Computed values

1. the reaction cyclo[C(CH3)(NCH3)N(CH3)SiH]* → SiHC(CH3)(NCH3)2* on Ir(111): RPBE//rev-vdW-DF2 (remark: a bond is so stretched that an adsorbate may be little more than its pieces; only an estimate, as no saddle converged; a reactant or product has no intact minimum; further bonds break past the saddle) activation energy from the adsorbed reactant 1.40 eV
2. Si0.5Ge0.5(100)-(2×1) slab with every dimer atom bonded to a single F, etch step (*Si)2GeF2 → the surface without it + GeF2(g) (GeF2 leaving; once the site has reacted with 1 F2), at a site where one Ge atom starts bonded to F at 1.72, F at 1.77, Si at 2.39, Si at 2.40 Å, 1.22 nm² cell: transition-state theory on rev-vdW-DF2//r²SCAN+rVV10 (remark: r2SCAN+rVV10 missed its lab check on barriers; one random arrangement of the alloy; the products lie above the transition state) log10(k/s⁻¹) for barrier crossing at 25 °C -15.4, log10(k/s⁻¹) for barrier crossing at 250 °C -2.9, log10(k/s⁻¹) for barrier crossing at 600 °C 3.8
3. amorphous Ga-Zn oxide (Ga:Zn = 2:1), O atom (bonded to 3 Ga at 1.85 to 1.89 Å), defect-free, quenched sample 2: DFT-r2SCAN (remark: such values missed their lab check; a learned potential made the glass) C_Q (e²qQ/h) of ¹⁷O 6.25 MHz, quadrupolar asymmetry parameter ηQ 0.12
4. 4-atom Rh cluster on TiN(111) capped by 1 ML NH occupying the N sites of the following layer, lowest heaped or upright form: r²SCAN+rVV10 (remark: an idealized termination) minimum Rh-Rh interatomic distance in the cluster 2.41 Å, shortest distance to a surface N atom 2.12 Å, cluster net charge from Bader analysis 0.04 e, net spin magnetization of the cluster by Hirshfeld partitioning 0.0 Bohr magnetons, cluster adhesion energy referenced to the unrelaxed gas-phase cluster in its supported shape (positive means bound) 3.14 eV
5. reaction MoF* + H* → Mo* + HF* on Mo/Si-terminated tetragonal MoSi2(110): rev-vdW-DF2 (remark: the saddle is only one stage's, and another may be higher; DFT didn't follow the whole path) Mo–F distance in the transition state, breaking bond 4.71 Å, transition-state F–H distance for the bond being formed 0.95 Å, imaginary frequency of the transition state (magnitude, rigid slab) 24 cm-1, total net Bader charge of the adsorbed species in the TS geometry -0.17 e, ZPE correction to Ea,fwd 0.08 eV
6. beta-trisilicon tetranitride, Hg at the Si position, in its lowest form at each charge: DFT-HSE06 (remark: the supercell may bias an open shell's anisotropy; not checked against measurements) CTL (-1/-2) referenced to the valence band edge, cell volume changed hydrostatically by -1.5% 1.609 eV, CTL (-1/-2) referenced to the valence band edge, cell volume changed hydrostatically by +1.5% 1.512 eV, defect level E(-1/-2) − Ev, (001) biaxial strain of -2% 1.672 eV, ε(-1/-2) − E_VBM for the lowest-energy orientation under [100] uniaxial stress at -1% strain 1.576 eV, ε(-1/-2) − E_VBM for the lowest-energy orientation under [100] uniaxial stress at +1% strain 1.577 eV
7. N dangling bond (backed by three Ga) with added H near the interface of Al2SiO5 on GaN(0001), 1.3 Å into the GaN from interface 2, the N face, (000-1), of GaN against Al2SiO5: DFT-r2SCAN (remark: one site in one model; shallow levels aren't counted; a lower structure may be missing) defect charge q stable over the whole GaN bandgap 0.00 e
8. bare a-InGaZnO4 surface, C atom (in C2H5; bonded to 2 H and C, and to Ga of the surface) of reacted GaEt3 (split into C4H10Ga (on O) and C2H5 (on Ga)), coverage 0.86 per nm²: r²SCAN on r²SCAN+rVV10 geometries (remark: one small patch, and a learned potential made the glass; other products may be lower) Bader atomic charge q(C) in the electronic ground state -0.32 e, Bader charge on core-ionised C, counting the hole's positive charge -1.20 e, Bader electrons gained by the adsorbate upon core-hole creation (overestimates the charge transfer) 0.41
9. (100) slab in vacuum with 5 cation layers cleaved from bulk rock-salt AlN (space group Fm-3m), bare: one-shot HSE06 on r²SCAN+rVV10 orbitals and geometries (remark: this method missed its lab check; the k-mesh can miss a band edge) IP (bulk VBM, average of both sides) 5.38 eV
10. gaseous Hf(NMe2)3(NEtMe)⁺, doublet, cation of: tris(dimethylamido)(ethylmethylamido)hafnium: ωB97X-D3(BJ) ZPE 9.720 eV
11. Ru2Al3 (space group I4/mmm, No. 139), ruthenium–aluminum divacancy: DFT-r2SCAN (remark: this method missed its lab check on diffusion in compounds; uses lower magnetic states in which it wasn't relaxed) effective energy of formation of the defect at 300 °C, stoichiometric crystal 3.63 eV
12. Si4O5N2/Si(001), O atom (bonded to 2 Si at 1.59 to 1.63 Å with an angle of 154°; 2.6 Å from the defect's centre; 0.4 Å into the amorphous Si4O5N2 from the interface) at interstitial H (charge +1; 1.0 Å into the Si from the interface) in a stack: DFT-HSE06 (remark: one small model of the interface) ground-state intrinsic atomic orbital (IAO) charge on the oxygen atom -0.88 e
13. hafnium dioxide (space group Pca21, No. 29), C at the O position adjacent to C at the O position, in its lowest form at each charge: DD-r²SCAN (remark: not checked against measurements) minimum principal component of the elastic dipole tensor for q = 0 (positive = expansive) -5.2 eV, intermediate eigenvalue of the elastic dipole tensor in charge state 0 (positive for lattice expansion) 11.3 eV, P1 in the 0 charge state (elastic dipole principal values ordered P1 ≥ P2 ≥ P3, positive for dilatation of the crystal) 24.8 eV
14. Al2O3 on Al0.25Ga0.75N(0001), O atom (bonded to 2 Al at 1.71 to 1.73 Å with an angle of 140°; 1.5 Å into the amorphous Al2O3 from the interface at the N face (000-1) of Al0.25Ga0.75N) in a stack: HSE06 ΔSCF (remark: atoms' shifts narrowly missed their lab check; one small model of the interface; the glass has partly ordered) ΔEB(O 1s) referenced to the average line position inside the a-Al2O3 layer -1.32 eV
15. H transfer from adsorbed CH2N to the Si/Ti-terminated C54-TiSi2(131) surface (unit cell with a < b < c) to give HCN* and H*: rev-vdW-DF2 C–H distance in the transition state, breaking bond 1.65 Å, imaginary frequency of the transition state (magnitude, rigid slab) 864 cm-1, total net Bader charge of the adsorbed species in the TS geometry -1.74 e, ZPE correction to Ea,fwd -0.14 eV
16. SiMe3Cl adsorbed on 4H-SiC(0001), with one H on each top Si atom, coverage 1.02 per nm², intact: r²SCAN+rVV10 shortest nonbonded Cl···H distance between adsorbate Cl and surface H 3.10 Å
17. isolated system of one neutral manganese atom and one neutral germanium atom, lowest electronic state found, head-on collision, by centre-of-mass energy: scalar-relativistic CCSD(T) (remark: not checked against measurements) distance of closest approach r0 at E = 1 eV 1.861 Å, distance of closest approach r0 at E = 3 eV 1.730 Å, distance of closest approach r0 at E = 10 eV 1.512 Å, distance of closest approach r0 at E = 30 eV 1.270 Å, distance of closest approach r0 at E = 300 eV 0.770 Å, distance of closest approach r0 at E = 3000 eV 0.3812 Å
18. gaseous CoCl2(OH), name: dichloro(hydroxo)cobalt: binary-encounter-Bethe (BEB) theory on Hartree-Fock orbitals with an ωB97M-V threshold (remark: not checked against measurements; Hartree-Fock's electronic state may differ from DFT's) total ionisation cross section σ_ion for 12 eV electrons 0.0494 Å², total ionisation cross section σ_ion for 15 eV electrons 0.810 Å², total ionisation cross section σ_ion for 20 eV electrons 3.13 Å², total ionisation cross section σ_ion for 30 eV electrons 6.33 Å², total ionisation cross section σ_ion for 50 eV electrons 9.22 Å², total ionisation cross section σ_ion for 70 eV electrons 9.98 Å²
19. the gas-phase dissociative electron attachment e⁻ + TaF5(NCMe) → TaF5⁻ + MeCN, NCMe: acetonitrile: PBE0-D3(BJ)//ωB97X-D3(BJ) (remark: not checked against measurements) 0 K thermochemical limit for the reaction -0.17 eV
20. aqueous cleavage of the Si-N bond of Si(NH2)2F-NHSiH3 (a cluster model of silicon nitride) by water (helped by acetic acid), 3 further explicit waters, etchant at 1 mol/L, an alternative to the lowest path found, associative path: r²SCAN-D4/SMD//B3LYP-D4 (remark: this method missed its lab check; ωB97M-V's Si-N barriers are far below those from measured etch rates) effective activation Gibbs energy at 25 °C (maximum rise above the lowest preceding minimum, reactants included) 37.9 kJ/mol
21. pyridine adsorbed on Si(100)-(2×1), with one H on each dimer atom, coverage 0.85 per nm², intact: RPA@PBEsol//r²SCAN+rVV10 (remark: not checked against measurements) adsorption energy E_ads (negative = exothermic) -0.23 eV
22. tmeda adsorbed on Si-terminated CoSi2(111) precovered with 2.7 Co per nm², 1.12 nm² cell, tmeda: tetramethylethylenediamine: rev-vdW-DF2 net atoms-in-molecules (AIM) charge of the adsorbate 0.13 e, change in work function due to adsorption -1.68 eV, highest adsorbate normal-mode frequency (harmonic approximation) 3048 cm-1
23. wurtzite-type GaN with boron substituted on 16.7% of the cation sites, (0001) film at -1% biaxial strain, one quasi-random Ga40B8N48 cell, single domain: DFT-PBEsol (remark: not checked against measurements; functionals disagree widely) 33 component of the piezoelectric stress tensor e -0.15 C/m²
24. the gas-phase dissociative ionization e⁻ + WCl4 → WCl3 + Cl⁺ + 2 e⁻: B2GP-PLYP-D3(BJ)//ωB97X-D3(BJ) (remark: not checked against measurements) 0 K thermochemical limit for the reaction 16.80 eV
25. alpha-Al2O3 (space group R-3c), interstitial Au, net spin 0 μB at charge +1 and 1 μB at charge 0, in a metastable form at charge +1: DFT-HSE06 (remark: one charge is never the lowest (negative U)) trap level Et − Ev (0/+) 5.58 eV, trap depth Ec − Et (0/+) 2.53 eV
26. V_O near the m-HfO2(001)/a-SiO2 interface, 2.5 Å into the monoclinic HfO2 from interface 1, total charge 0, reaction: among the atoms of the O vacancy + H2, a step that breaks Hf-H and forms Hf-H and Hf-H: HISS (remark: one path at one site in one model; the start was held apart, and is no minimum; not checked against measurements) energy of the initial state with respect to the neutral site plus free H2 0.27 eV
27. a-SiC:H with 42 at.% H (modeled as Si40C44H60), reaction Si-C + H2O → Si-OH + H-C of one molecule with one Si-C bond, at one 1.86 Å bond picked as typical, with the attacked Si bonded to 1 H and 3 C, and the leaving C to 4 Si at angles of 95°, 104° and 109° to the bond: transition-state theory on r²SCAN+rVV10 (remark: not checked against measurements; the glass is a bond-switching model; no tunnelling or back reaction) common logarithm of the preexponential factor A in s⁻¹ (T = 25 °C, zero-point contribution included) 13.7, log10 of the rate constant in s⁻¹ from the pre-reaction complex at 400 °C -7.1, decadic logarithm of the rate in s⁻¹, normalised per bond, with the dissolved molecules in equilibrium with 1 bar of gas at 400 °C -12.5, common logarithm of the preexponential factor A in s⁻¹ (T = 400 °C, zero-point contribution included) 12.6, log10 of the rate constant in s⁻¹ from the pre-reaction complex at 900 °C 1.0, decadic logarithm of the rate in s⁻¹, normalised per bond, with the dissolved molecules in equilibrium with 1 bar of gas at 900 °C -4.9
28. m-Hf0.5Zr0.5O2 (010) slab in vacuum (P21/c, 6 cation layers), Hf and Zr in alternate planes, with 1 × (O replaced by 2 F) on each face per 27 Å² cell: one-shot HSE06 on r²SCAN+rVV10 orbitals and geometries (remark: not checked against measurements; the k-mesh can miss a band edge) electron affinity from the bulk band edge for the surface with the higher vacuum level 3.56 eV, depth of the bulk conduction band minimum below vacuum on the lower-vacuum-level side 3.29 eV
29. O vacancy filled by one H in amorphous In-Ga-Zn oxide, In:Ga:Zn atomic ratio 3:1:1, mean over sites: HSE06 (relaxed in HSE06) (remark: a learned potential made the glass; not checked against measurements) ΔE_fill per H from H2 gas, empty vacancy q = 0, filled vacancy q = +1, EF at CBM (negative = energetically favourable) -0.62 eV, ΔE_fill per H from H2 gas, empty vacancy q = +2, filled vacancy q = +1, EF at CBM (negative = energetically favourable) -0.14 eV
30. gaseous TiCl2I⁻, triplet, anion of: dichloroiodotitanium: ωB97X-D3(BJ) Ti–Cl distance (center to ligand) 2.323 Å, interatomic distance d(Ti-I) 2.702 Å, θ(Cl–Ti–Cl) 125 degrees, smallest Cl–Ti–I valence angle 113 degrees, largest Cl–Ti–I bond angle 122 degrees
31. an extra Cu atom in densified amorphous SiO2, charge -1, Fermi level at mid-gap, mean over cells' lowest sites: DFT-r2SCAN (remark: not checked against measurements; the glass is a bond-switching model) E_sol vs. bulk Cu 3.92 eV, formation energy with μ_Cu set to the energy of an isolated Cu atom 0.02 eV
32. one Ti atom on free-standing monolayer 1H-MoS2 with a vacancy of one Mo and all its six S neighbours: rev-vdW-DF2 on r²SCAN+rVV10 geometries (remark: the same calculation in r2SCAN+rVV10 missed its lab check; the top is a crossing of two electronic states; the empty opening is metastable) transition-state energy for penetration relative to the free atom -7.23 eV, transition-state energy of through-layer migration, adatom on the pristine layer as reference -4.51 eV